## Y7Mg [Fm-3m]
r2SCAN meta-GGA results
magnetization M: 0.00 μ_B/atom